Simulation summary

Task: estimate the PBEsol ΔSCF on r2SCAN+rVV10 geometries result for a surface Mo atom (bonded to H and 10 Mo, and to C of the adsorbate; level with the adsorbate-free surface's top heavy atom; one of 3 alike) beside intact adsorbed (2,4-dimethylpentadienyl)(ethylcyclopentadienyl)ruthenium on bare Mo(110) (coverage 0.89 per nm²) (remark: its lab check passed, but had no case like this; partly dissociated, with a bond stretched by over 18%).
Answer: core-level Mo 3d5/2 binding energy (from the Fermi level, calibrated to one measured line) 227.67 eV and core-level Mo 3d5/2 binding-energy shift (relative to the substrate's own line) -0.22 eV